At the r²SCAN level, Ag7Au11In2 (space group P-3m1) shows a density ρ of 14.72 g/cc, an energy relative to the most stable decomposition products of 43 meV/atom, an atomization energy per atom of 3.20 eV per atom and a total DOS at the Fermi energy of 0.29 per eV per atom.
According to r²SCAN, FeCoPt2 (space group P4/mmm) has a density ρ of 15.35 g/cc, an energy relative to the most stable decomposition products of -31 meV/atom, an atomization energy per atom of 5.46 eV per atom and a total DOS at the Fermi energy of 0.42 per eV per atom.
According to r²SCAN, NaCu$_{5}$As$_{2}$S$_{8}$ (space group Pm) has a density ρ of 4.05 g/cc, an energy relative to the most stable decomposition products of 45 meV/atom and an atomization energy per atom of 3.48 eV per atom.
According to r2SCAN+U+rVV10, Cu$_{3}$O$_{4}$ (space group C2/m) has a density ρ of 5.17 g/cc, an energy relative to the most stable decomposition products of 193 meV/atom and a total DOS at the Fermi energy of 0.06 per eV per atom.
At the r²SCAN level, Zr$_{30}$In$_{4}$BCBi$_{18}$ (space group P31m) (nonmagnetic calculation) shows a density ρ of 9.51 g/cc, an atomization energy per atom of 4.85 eV per atom and a total DOS at the Fermi energy of 0.44 per eV per atom.
According to r²SCAN, ZnAlON (space group Pca2$_{1}$) has a density ρ of 4.61 g/cc, an energy relative to the most stable decomposition products of 9 meV/atom and an atomization energy per atom of 4.86 eV per atom.
At the r2SCAN+rVV10 level, Li$_{2}$HgSn$_{2}$F$_{12}$ (space group R-3) shows a density ρ of 5.40 g/cc, an energy relative to the most stable decomposition products of 2 meV/atom and an atomization energy per atom of 3.97 eV per atom.
At the r²SCAN level, CaHf(BO$_{3}$)$_{2}$ (space group R-3) shows a density ρ of 4.98 g/cc, an energy relative to the most stable decomposition products of -4 meV/atom and an atomization energy per atom of 6.97 eV per atom.
At the r²SCAN level, ordered Ge$_{0.25}$Si$_{0.75}$C (space group I-42m) shows a density ρ of 3.97 g/cc, an energy relative to the most stable decomposition products of 94 meV/atom and an atomization energy per atom of 6.17 eV per atom.
At the r2SCAN+D4 level, La$_{4}$GeTe$_{4}$ (space group Cmce) shows a density ρ of 6.51 g/cc and an energy relative to the most stable decomposition products of 44 meV/atom.
According to r²SCAN, Zr$_{7}$Sb$_{2}$N$_{6}$ (space group P-3m1) has a density ρ of 7.06 g/cc, an energy relative to the most stable decomposition products of 81 meV/atom, an atomization energy per atom of 6.52 eV per atom and a total DOS at the Fermi energy of 0.32 per eV per atom.
At the r²SCAN level, CaNi$_{5}$ (space group Cmcm) shows a density ρ of 6.42 g/cc, an energy relative to the most stable decomposition products of 74 meV/atom, an atomization energy per atom of 4.23 eV per atom and a total DOS at the Fermi energy of 1.12 per eV per atom. Measurements on CaNi5 (CaCu5 type, P6/mmm) find a density of 6.61 g/cm³ (calculated from lattice parameters).
At the r2SCAN+U level, PdCr$_{2}$O$_{6}$ (space group Cmmm) shows a density ρ of 5.72 g/cc, an energy relative to the most stable decomposition products of 31 meV/atom and a total DOS at the Fermi energy of 0.30 per eV per atom.
At the r²SCAN level, Ba$_{5}$PtTi$_{24}$O$_{54}$ (space group Pmm2) shows a density ρ of 4.62 g/cc, an energy relative to the most stable decomposition products of 20 meV/atom and an atomization energy per atom of 6.63 eV per atom.
According to r2SCAN+rVV10, LiZnGaAs2 (space group P-4m2) has a density ρ of 5.04 g/cc and an atomization energy per atom of 3.00 eV per atom.
At the r²SCAN level, Ba4Nb9HO16 (space group Cmmm) shows a density ρ of 6.74 g/cc, an energy relative to the most stable decomposition products of 51 meV/atom, an atomization energy per atom of 6.46 eV per atom and a total DOS at the Fermi energy of 0.25 per eV per atom.
At the r²SCAN level, CoTcN$_{2}$ (space group P-6m2) shows a density ρ of 7.38 g/cc, an energy relative to the most stable decomposition products of 98 meV/atom and an atomization energy per atom of 5.13 eV per atom.
According to r²SCAN, Cu6Au3Si (space group C2/m) has a density ρ of 12.35 g/cc, an energy relative to the most stable decomposition products of 44 meV/atom, an atomization energy per atom of 3.85 eV per atom and a total DOS at the Fermi energy of 0.29 per eV per atom.
According to SCAN, ordered MgSe$_{0.5}$S$_{0.5}$ (space group Pnma) has a density ρ of 2.66 g/cc.
At the r²SCAN level, ThSi$_{3}$N (space group P-3m1) shows a density ρ of 5.46 g/cc, an energy relative to the most stable decomposition products of 54 meV/atom and an atomization energy per atom of 5.71 eV per atom.
At the r2SCAN+rVV10 level, (CPSF$_{6}$)(C$_{2}$PF$_{6}$)(C$_{2}$SF$_{6}$)$_{14}$ (space group Pm) shows a density ρ of 2.43 g/cc, an energy relative to the most stable decomposition products of 570 meV/atom and an atomization energy per atom of 3.81 eV per atom.
According to r²SCAN, Y$_{5}$Rh$_{4}$ (space group Pnma) has a density ρ of 7.18 g/cc, an energy relative to the most stable decomposition products of 13 meV/atom, an atomization energy per atom of 5.51 eV per atom and a total DOS at the Fermi energy of 0.39 per eV per atom.
At the r²SCAN level, RbRhTe$_{2}$ (space group R-3m) shows a density ρ of 6.24 g/cc, an energy relative to the most stable decomposition products of 12 meV/atom and an atomization energy per atom of 3.40 eV per atom.
According to r²SCAN, Tl$_{3}$TeO$_{3}$F$_{3}$ (space group Cm) has a density ρ of 7.28 g/cc and an atomization energy per atom of 3.46 eV per atom.
At the r2SCAN+rVV10 level, Ba$_{2}$C$_{3}$ (space group C2/m) shows a density ρ of 5.08 g/cc, an energy relative to the most stable decomposition products of -40 meV/atom and an atomization energy per atom of 5.67 eV per atom.
At the r2SCAN+rVV10 level, Nd$_{2}$GeS (space group C2/c) shows a density ρ of 6.28 g/cc, an energy relative to the most stable decomposition products of 19 meV/atom and a total DOS at the Fermi energy of 0.21 per eV per atom.
At the r²SCAN level, ordered K$_{0.25}$Na$_{1.75}$BaMgP$_{2}$O$_{8}$ (space group P1) shows a density ρ of 3.84 g/cc, an energy relative to the most stable decomposition products of 20 meV/atom and an atomization energy per atom of 5.31 eV per atom.
At the r²SCAN level, Ca2MgWO6 (space group P21/c) shows a density ρ of 5.53 g/cc, an energy relative to the most stable decomposition products of -28 meV/atom and an atomization energy per atom of 6.10 eV per atom.
At the r²SCAN level, Nb$_{2}$O$_{5}$ (space group I-4m2) shows a density ρ of 4.53 g/cc, an energy relative to the most stable decomposition products of 53 meV/atom and an atomization energy per atom of 6.70 eV per atom. Experiment gives Nb2O5 (phase not stated) a density of 4.47 g/cm³ (theoretical (fully dense)) and a cohesive energy of 6.79 eV per atom.
At the r²SCAN level, Ca$_{8}$Al$_{3}$ (space group C2/m) shows a density ρ of 1.89 g/cc, an atomization energy per atom of 2.66 eV per atom and a total DOS at the Fermi energy of 0.326 per eV per atom.
At the r²SCAN level, TiRuCl$_{7}$ (space group Pnn2) shows a density ρ of 2.80 g/cc, an energy relative to the most stable decomposition products of 64 meV/atom and an atomization energy per atom of 3.53 eV per atom.
According to r2SCAN+rVV10, BaAlC (space group R-3m) has a density ρ of 3.57 g/cc, an energy relative to the most stable decomposition products of 117 meV/atom, an atomization energy per atom of 4.69 eV per atom and a total DOS at the Fermi energy of 0.34 per eV per atom.